Computed values

Task: estimate the HSE06 result for a gold dopant on a carbon site in 4H-silicon carbide (P6_3mc) (on the 2b site with 4 Si neighbours at a mean 1.88 Å).
Answer: nearest-neighbour distance dNN of Au (neighbour: Si), charge 0 2.23 Å, Au displacement from the ideal lattice site, charge state 0 0.13 Å, nearest-neighbour distance dNN of Au (neighbour: Si), charge -1 2.22 Å and Au displacement from the ideal lattice site, charge state -1 0.11 Å

Q: What does DD-RSH-CAM give for Au on Ge's site in GeSi3 (P-4m2) (an ordered alloy)?
A: The nearest-neighbour distance dNN of Au (neighbour: Si), charge +1 is 2.43 Å, the Au displacement from the ideal lattice site, charge state +1 is 0.03 Å, the nearest-neighbour distance dNN of Au (neighbour: Si), charge 0 is 2.41 Å, the Au displacement from the ideal lattice site, charge state 0 is 0.02 Å, the nearest-neighbour distance dNN of Au (neighbour: Si), charge -1 is 2.39 Å and the Au displacement from the ideal lattice site, charge state -1 is 0.08 Å.